First-principles data

HSE06 on r²SCAN+rVV10 geometries run on antipolar orthorhombic (Pbca) Hf0.5Zr0.5O2 with Al on 6.25% of the cation sites and compensating vacancies on 1.56% of the O sites, clamped to the polar phase's (111) plane at -3% biaxial strain, in its own lowest orientation, one quasi-random Hf15Zr15Al2O63 cell (remark: not checked against measurements) finished: calculated energy gap (counting any defect levels) = 5.1 eV
transition-state theory on rev-vdW-DF2//r²SCAN+rVV10 run on α-cristobalite SiO2(101) with 4.9 single Si-OH groups per nm², reaction O-HfCl2(OH)* + H2O → O-HfCl(OH)2* + HCl (co-reactant's ligand exchange; following O-H* + HfCl4 → O-HfCl3* + HCl and then O-HfCl3* + H2O → O-HfCl2(OH)* + HCl; the grafted Hf is bonded to one O and one OH of the surface), cell cross-section 1.63 nm² parallel to the surface (remark: r2SCAN+rVV10 missed its lab check on barriers; the products lie above the transition state) finished: log10 r (r in s⁻¹ per free site), from the gas phase at 1 Torr and 100 °C = 2.1, log10 r (r in s⁻¹ per free site), from the gas phase at 1 Torr and 200 °C = 2.2, log10 r (r in s⁻¹ per free site), from the gas phase at 1 Torr and 300 °C = 2.3, log10 r (r in s⁻¹ per free site), from the gas phase at 1 Torr and 400 °C = 2.4, log₁₀ of the first-order rate constant for reaction from the adsorbed state, in s⁻¹, at 100 °C = 2.6, log₁₀ of the first-order rate constant for reaction from the adsorbed state, in s⁻¹, at 200 °C = 5.0
ωB97M-V//ωB97X-D3(BJ) run on gas-phase dissociation Ni(OMe) → Ni + OCH3 (remark: not checked against measurements) finished: bond dissociation energy D_0 = 2.77 eV
r²SCAN+rVV10 run on a free-standing (110) film of 8 cation layers cut from polar orthorhombic (Pca21) HfO2, polar axis c, with 1 HF taken up on each face per 36 Å² cell (remark: not checked against measurements; sensitive to the arrangement of H) finished: absolute vacuum-level difference between the two surfaces = 0.00 eV, change in ionization potential relative to the bare film (from the bulk VBM, averaged over both surfaces) = 1.41 eV
HSE run on diamond-cubic Ge (Fd-3m), gold substitutional (remark: an unsure finite-size correction; this method missed its lab check on levels) finished: zero-phonon line energy E_ZPL for capture of an electron by the defect with charge 0 = 0.43 eV
r²SCAN run on a-In–Ga–Zn–O with cation ratio In:Ga:Zn = 10:1:1, In atom (neighbours O at 2.06, 2.12, 2.21, 2.24, 2.24 and 2.63 Å; nearest metal In at 3.23 Å; 2.68 Å from the defect) at interstitial H (charge +1; as a hydroxyl; nearest metals In at 2.7 Å, In at 2.7 Å, In at 2.8 Å, In at 2.8 Å and In at 2.9 Å) (remark: such values missed their lab check, which had only other elements; a learned potential made the glass) finished: indium-115 quadrupolar coupling C_Q = -220 MHz, asymmetry parameter of the nuclear quadrupole interaction = 0.69
RPBE run on cluster of 2 Rh atoms on Pt(111), lowest-energy structure found, unreacted with the surface (remark: the same calculation in r2SCAN+rVV10 missed its lab check) finished: energy per atom to break the cluster up completely into isolated adatoms on the surface = 0.26 eV, dissociation energy for loss of one atom as an isolated adatom = 0.53 eV, energy per atom relative to the bulk metal = 1.12 eV, Eb = (E_slab + n E_atom − E_cluster/slab)/n = 3.86 eV
RPBE//rev-vdW-DF2 run on cyclo[C(CH2CH3)(SiH2)CHCHCHCH](a) → cyclo[C(CH2CH3)(SiH)CHCHCHCH](a) + H(a) step on a NiSi2(111) slab with Si termination (remark: not checked against measurements) finished: ΔE_rxn (species adsorbed separately) = -0.30 eV
LDA on r²SCAN+rVV10 geometries run on isolated slab with 6 metal-atom layers built from bulk ferroelectric Pca21 Hf0.5Zr0.5O2 in the (001) orientation, polar axis c, Hf and Zr in alternate planes, 1×2 cell, with 2 × (OH⁻ added on the positive face and H⁺ added on the negative face), doped with 2 La for Hf and 1 O vacancy per 53 Å² cell, dopants in the outermost cation layer at the polarization's negative face (remark: not checked against measurements) finished: La doping energy ΔE with uptake of La2O3 (hexagonal) and release of HfO2 (monoclinic) = -0.773 eV per La
rev-vdW-DF2 run on Al(N(CH3)2)2Cl/Al3Ti(110) (Al-terminated) (remark: this method missed its lab check) finished: adsorption energy E_ads (negative = bound) = -2.83 eV, E_form (ref. Al(s), CH4(g), NH3(g), HCl(g), H2(g)) = -0.65 eV
r²SCAN run on the CsCl-type RhAl(110) / 7 atomic planes of Ti-terminated rock-salt TiN(111) / CsCl-type RhAl(110) junction, listed from the bottom up, matched at 6:10:6 surface cells, strained by up to 1.7%, each crystal's close-packed rows turned from the last one's by 19° then 19° (remark: an idealized interface) finished: perpendicular distance from the topmost atomic plane of TiN to the first atomic plane of the RhAl above = 2.37 Å, d_min(N-Al) between the TiN and the top RhAl = 3.56 Å, d_min(N-Rh) between the TiN and the top RhAl = 3.54 Å, d_min(Ti-Al) between the TiN and the top RhAl = 2.65 Å, d_min(Ti-Rh) between the TiN and the top RhAl = 2.46 Å
rev-vdW-DF2 run on the reaction AlH2(Cp)* → AlH2* + (Cp)* on Al/Ir-terminated IrAl(110) (remark: this method missed its lab check; a bond is so stretched that an adsorbate may be little more than its pieces; the barrier may be far too high, as the path may not begin at the reactant's lowest pose) finished: transition-state energy relative to the adsorbed reactant = 1.62 eV
harmonic transition-state theory on rev-vdW-DF2 run on the reaction HCOOH* → CHOH* + O* on Mo(110) precovered with 1.7 PhEt per nm², 1.75 nm² cell, PhEt: ethylbenzene (remark: this method missed its lab check on clean surfaces' barriers; the search may have missed a lower arrangement of the layer; any barrier to entering the layer is left out) finished: base-10 logarithm of the reaction probability per incident gas molecule at 300 °C, if not blocked by the layer = 0.0
RPBE run on single Gd adatom on the Ag(111) surface (remark: the same calculation in r2SCAN+rVV10 missed its lab check on metal adatoms) finished: energy of adsorption from the free atom (negative for stable adsorption) = -2.234 eV
rev-vdW-DF2 run on Ni_Ti point defect 4.2 Å beneath the Al-terminated (110) surface of γ-TiAl, indices given with respect to the four-atom unit cell finished: Ni height above the topmost atoms of the clean surface = -4.11 Å, off-site relaxation distance of nickel = 0.05 Å, Ni–Ti nearest-neighbour distance = 2.73 Å, Ni–Al nearest-neighbour distance = 2.74 Å, Bader effective charge of Ni = -1.05 e, largest host-lattice atomic displacement u_max = 0.12 Å
rev-vdW-DF2 run on CH3 adsorbed on N/Ti-terminated TiN(100), 1.07 nm² of surface per periodic cell finished: surface work function at 9.3 adsorbates/nm² = 5.34 eV, Bader net charge per adsorbed species (mean) at 9.3/nm² = -0.41 e, surface work function at 10.2 adsorbates/nm² = 5.32 eV, Bader net charge per adsorbed species (mean) at 10.2/nm² = -0.41 e
RPBE//rev-vdW-DF2 run on dissociation of adsorbed cyclo[CH2CH2CH2CH2CH2CH2CH2CH2] into cyclo[CH2CH2CH2CH2CH2CH2CH2CH]* and H* on Rh(111) finished: energy of the activated complex relative to the reactant in the gas phase = 1.42 eV
HSE run on dangling bond on an As atom back-bonded to one As, one Ga and one In, near the interface between Al2O3 and In0.5Ga0.5As(001) terminated by As, site in In0.5Ga0.5As, distance to interface 2 = 1.3 Å, lower (001) face with As termination, next to Al2O3 (remark: one site in one model; a metastable level; the defect moves or rebonds away from this site; this method failed its lab check on Si and SiC; includes rebonding) finished: configuration coordinate displacement ΔQ for the +1/0 transition = 13.3 amu^½ Å
GGA-PBEsol run on Ce-alloyed polar Pca2₁ Hf0.5Zr0.5O2 with Ce on 6.25% of cation sites, uniform cation-plane-crossing switching path through Pbcm (oxygen crosses), (001) film, ε_biax = +1%, one quasirandom Hf15Zr15Ce2O64 cell (remark: not checked against measurements) finished: transition-state energy for polarization switching, relative to the initial polar state = 153.6 meV per formula unit, ΔE between final and initial polarization states, E_final − E_initial, with dopants kept on their original sites = 0.1 meV per formula unit, spontaneous polarization Ps (half the switched charge along c) = 69.7 μC/cm²
ωB97X-D3(BJ) run on gas-phase Si2H6 activation by IrCl(CO)3 through oxidative addition to yield Ir(SiH3)2Cl(CO)3 finished: Δ‡S at 298 K and 1 bar (singlet PES, referenced to separated reactants) = -167.6 J/(mol K), ZPE(TS) − ΣZPE(isolated reactants) for the singlet path = 5.4 kJ/mol
DD-r²SCAN run on diamond cubic Si, chlorine substitutional, overall spin moment 0 μB when the defect charge is +1, 1 μB when it is 0 (remark: the spin is unsure; may be a broken-symmetry spin state) finished: configuration coordinate displacement ΔQ for the +1/0 transition = 3.09 amu^½ Å, largest shift in atomic position between the relaxed +1 and 0 charge states = 0.43 Å
PBE0-D3(BJ)//ωB97X-D3(BJ) run on gaseous PH2(NEtMe), name: (ethylmethylamino)phosphine (remark: not checked against measurements) finished: vertical IE = 8.39 eV, first adiabatic ionization energy = 7.57 eV
DFT-LDA run on layered hexagonal (held flat) Al0.75Sc0.25N with Y on 16.7% of the cation sites, clamped to the wurtzite phase's (0001) plane at +1% biaxial strain, one quasi-random Al28Sc12Y8N48 cell (remark: not checked against measurements) finished: cell parameter a = 3.368 Å, c = 4.512 Å
harmonic transition-state theory on rev-vdW-DF2 run on reaction H2* → 2 H* on Si/Ti-terminated C54-TiSi2(131) (axes a < b < c) (remark: this method missed its lab check on barriers) finished: log10 of the forward rate constant in s⁻¹ at 200 °C = 8.0, log10 of the forward rate constant in s⁻¹ at 300 °C = 8.7, log10 of the forward rate constant in s⁻¹ at 400 °C = 9.1, log10 of the site-normalized backward rate constant in s⁻¹ at unit coverages, 300 °C = 8.7, log10 of the reaction probability per gas-surface collision at 300 °C = -2.2
r²SCAN+rVV10 run on perovskite-type SmAlO3, fully relaxed, space group Pnma (remark: not checked against measurements; 4f levels left out) finished: normalized projection of the VBM onto O atoms = 0.93, normalized projection of the VBM onto Sm atoms = 0.07, fraction of Sm character at the bottom of the conduction band = 0.83, fraction of O character at the bottom of the conduction band = 0.17
B2GP-PLYP-D3(BJ)//ωB97X-D3(BJ) run on reaction AuCl(NH3)(g) + e⁻ → Au(NH3)⁺(g) + Cl(g) + 2e⁻ (remark: not checked against measurements) finished: Eth (thermochemical, 0 K) = 11.14 eV
scalar-relativistic LDA run on an isolated pair of neutral B and Mg atoms, lowest electronic state found, relative to the separate atoms (remark: not checked against measurements) finished: E_int at R = 0.7 Å = 68.37 eV, E_int at R = 0.8 Å = 44.53 eV, E_int at R = 0.9 Å = 30.64 eV, E_int at R = 1 Å = 21.89 eV, E_int at R = 1.1 Å = 15.82 eV, E_int at R = 1.2 Å = 11.26 eV
r²SCAN run on interstitial carbon near the 4H-SiC(11-20)/SiO2 interface, 0.9 Å into the amorphous SiO2 from interface 1, bonded to 1 C + 2 Si at charge +2, bonded to 1 C + 2 Si at charge -2, Fermi level at the VBM of 4H-SiC, against graphite (remark: one site in one model; not checked against measurements) finished: E_f (q = +1) = 3.57 eV
HSE06 on r²SCAN geometries run on melt-quenched amorphous InGaZnO4 (quench rate 3 K/ps), In atom (bonded to 6 O; 3.61 Å from the defect) at an O vacancy holding one H (charge +1; as H on metal; the missing O was bonded to 2 In and 1 Ga; nearest metals Ga at 1.9 Å, In at 2.0 Å, In at 2.4 Å, Ga at 3.3 Å and Zn at 3.4 Å) (remark: such values missed their lab check, which had only other elements; a learned potential made the glass) finished: indium-115 quadrupolar coupling C_Q = 224 MHz
ωB97X-D3(BJ) run on gaseous Si2Br6⁺, doublet, cation of: hexabromodisilane finished: Hirshfeld net atomic charge on each bromine = 0.08 e, Hirshfeld net atomic charge on each silicon = 0.26 e, Hirshfeld Nα − Nβ for each Br atom = 0.09, Hirshfeld Nα − Nβ for each Si atom = 0.22
scalar-relativistic r²SCAN run on isolated Si⁰–Lu⁰ atom pair, lowest-energy state found, separate α and β spatial orbitals finished: S² expectation value at an internuclear distance of 2 Å = 0.78, S² expectation value at an internuclear distance of 2.2 Å = 0.96
ωB97M-V/C-PCM//B3LYP-D4 run on aqueous cleavage of the Ge-F bond of [GeF5-F]²⁻ by acid hydrolysis with H3O⁺, microsolvated by 3 additional H2O, c(etchant) = 1 mol/L, dissociative path (remark: this method missed its lab check) finished: overall free-energy barrier ΔG‡ (25 °C, largest climb from the reactants or any earlier minimum) = 53.3 kJ/mol, log10 of the Eyring rate constant per bond (s⁻¹) at 25 °C and 1 M etchant = 3.4